DFT results

At the RPBE on rescaled r2SCAN geometries level, P bound to the Al vacancy in Ti2AlC [P63/mmc, No. 194] (P next to 6 Ti and 6 Al, including the vacancy's formation, P taken from P2 gas, removed Al referred to the pure element) (remark: not checked against measurements) shows an E_sol (no ZPE) of -1.30 eV and an E_sol incl. r2SCAN ZPE of -1.29 eV.
At the r2SCAN+rVV10 level, one triplet O2 molecule in non-crystalline Al3O3N (at one cell's lowest site, centred 2.18 Å from the nearest atom of the undisturbed glass, closest contact O to Al 2.16 Å) (remark: not checked against measurements; a learned potential made the glass; the search can miss sites where the gas takes an electron or reacts; the gas is partly an ion, which semilocal DFT favours; another electronic state may be lower) shows an incorporation energy relative to the isolated gas species (negative if bound) of 1.09 eV and a ΔZPE of dissolution of 0.06 eV.
According to DFT-r2SCAN, a Rh_Ti center in TiSi [Pnma, No. 62] (remark: not checked against measurements) has a solution energy of Rh relative to bulk Rh and bulk Ti of 1.41 eV.
According to DFT-r2SCAN, an additional zinc atom in the amorphous Si2N2O matrix (charge 0, mean over cells' lowest sites) (remark: not checked against measurements; a learned potential made the glass; the guest binds to a flaw of the glass in some cells; the glass settled further in some cells) has an incorporation energy with respect to bulk Zn of 0.79 eV and a formation energy with μ_Zn set to the energy of an isolated Zn atom of -0.68 eV.
At the r2SCAN+rVV10 level, one Kr atom in amorphous InGaZnO4 (at one cell's lowest site, centred 2.09 Å from the nearest atom of the undisturbed glass, closest contact Kr to O 2.74 Å) (remark: not checked against measurements; a learned potential made the glass; bonds of the glass change) shows an incorporation energy relative to the isolated gas species (negative if bound) of 2.18 eV and a ΔZPE of dissolution of 0.03 eV.
At the r2SCAN+rVV10 on r2SCAN geometries level, an extra Co atom in densified amorphous SiO2 (charge 0, mean over cells' lowest sites) (remark: not checked against measurements; the glass is a bond-switching model) shows an incorporation energy with respect to bulk Co of 3.03 eV and a formation energy with μ_Co set to the energy of an isolated Co atom of -1.86 eV.
According to PBEsol on r2SCAN geometries, a Ga_V center in VN [P-6m2, No. 187] (rich limits set by the pure elements or spontaneous vacancies, ignoring other compounds) (remark: not checked against measurements) has a defect formation energy of dissolved Ga, V-rich chemical potentials, bulk Ga reference of 4.74 eV and a defect formation energy of dissolved Ga, N-rich chemical potentials, bulk Ga reference of 1.99 eV.
At the r2SCAN+rVV10 level, one NH3 molecule in non-crystalline TiSi2O6 (at one cell's lowest site, centred 2.28 Å from the nearest atom of the undisturbed glass, closest contact N to Si 1.95 Å) (remark: not checked against measurements; a learned potential made the glass) shows an incorporation energy relative to the isolated gas species (negative if bound) of -1.10 eV and a ΔZPE of dissolution of 0.18 eV.
According to optB86b-vdW on r2SCAN geometries, a Si_Al center in ScAl [Pm-3m, No. 221] (remark: not checked against measurements) has a solution energy of Si relative to bulk Si and bulk Al of -0.02 eV.
At the optB86b-vdW on r2SCAN geometries level, a Ta_i center in Ti2CN [I41/amd, No. 141] (an ordered alloy) (remark: not checked against measurements; it pushes an atom of Ti off its site) shows an E_sol(Ta) vs. bulk Ta of 8.74 eV.
At the r2SCAN on r2SCAN+rVV10 geometries level, one N2 molecule in non-crystalline MgSiO3 (at one cell's lowest site, centred 2.58 Å from the nearest atom of the undisturbed glass, closest contact N to Mg 2.44 Å) (remark: not checked against measurements; a learned potential made the glass) shows an incorporation energy relative to the isolated gas species (negative if bound) of 0.01 eV.
According to RPBE on r2SCAN geometries, a Ti_Ir center in IrAl [Pm-3m, No. 221] (remark: not checked against measurements) has a solution energy of Ti relative to bulk Ti and bulk Ir of 1.40 eV.
According to PBEsol on r2SCAN geometries, a Ga_C center in WC [P-6m2, No. 187] (remark: not checked against measurements) has a solution energy of Ga relative to bulk Ga and diamond of 5.81 eV.
At the optB86b-vdW on r2SCAN geometries level, interstitial Zn in Ta4N5 [I4/m] (remark: not checked against measurements) shows an E_sol(Zn) vs. bulk Zn of 2.18 eV.
At the optB86b-vdW on r2SCAN geometries level, a Cd_Hf center in HfC [Fm-3m, No. 225] (rich limits set by the pure elements or spontaneous vacancies, ignoring other compounds) (remark: not checked against measurements) shows a defect formation energy of dissolved Cd, Hf-rich chemical potentials, bulk Cd reference of 6.52 eV and a defect formation energy of dissolved Cd, C-rich chemical potentials, bulk Cd reference of 5.10 eV.
According to RPBE on r2SCAN geometries, an additional tantalum atom in the amorphous TiB2 matrix (relaxed from the largest voids, mean over sites) (remark: not checked against measurements; a learned potential made the glass; the glass settled further at some sites) has an incorporation energy with respect to bulk Ta of -1.09 eV.
At the DFT-r2SCAN level, P bound to the Hf vacancy in HfN [Fm-3m, No. 225] (P next to 1 N, including the vacancy's formation, P taken from P2 gas, removed Hf referred to the pure element) (remark: not checked against measurements) shows an E_sol (no ZPE) of 4.13 eV and an E_sol (with ZPE) of 4.17 eV.
According to r2SCAN+rVV10, one HF molecule in a-SiO_x with x = 1.75 (simulation cell: Si40O70) (at one cell's lowest site, centred 2.74 Å from the nearest atom of the undisturbed glass, closest contact H to O 1.77 Å) (remark: not checked against measurements; the glass is a bond-switching model) has an incorporation energy relative to the isolated gas species (negative if bound) of -0.49 eV and a ΔZPE of dissolution of 0.07 eV.
At the PBEsol on r2SCAN geometries level, a Mg_Ta center in TaN [P-6m2, No. 187] (remark: not checked against measurements) shows a solution energy of Mg relative to bulk Mg and bulk Ta of 2.48 eV.
At the PBEsol on r2SCAN geometries level, a Sc_Ti center in TiN [Fm-3m, No. 225] (rich limits set by the pure elements or spontaneous vacancies, ignoring other compounds) (remark: not checked against measurements) shows a defect formation energy of dissolved Sc, Ti-rich chemical potentials, bulk Sc reference of -1.31 eV and a defect formation energy of dissolved Sc, N-rich chemical potentials, bulk Sc reference of -3.85 eV.
At the DFT-r2SCAN level, an additional vanadium atom in the amorphous W36Si14N50 matrix (relaxed from the largest voids, mean over sites) (remark: not checked against measurements; a learned potential made the glass; the glass settled further at some sites) shows an incorporation energy with respect to bulk V of -0.99 eV.
At the DFT-r2SCAN level, a Ca_Al center in Al3Sc [Pm-3m, No. 221] (remark: not checked against measurements) shows a solution energy of Ca relative to bulk Ca and bulk Al of 2.10 eV.
At the optB86b-vdW on r2SCAN geometries level, Li on Al's site in OsAl [Pm-3m] (rich limits set by the pure elements or spontaneous vacancies, ignoring other compounds) (remark: not checked against measurements) shows a defect formation energy of dissolved Li, Os-rich chemical potentials, bulk Li reference of 1.42 eV and a defect formation energy of dissolved Li, Al-rich chemical potentials, bulk Li reference of 2.15 eV.
According to PBEsol on r2SCAN geometries, a Fe_i center in V2AlC [P63/mmc, No. 194] (remark: not checked against measurements) has an E_sol(Fe) vs. bulk Fe of 2.90 eV.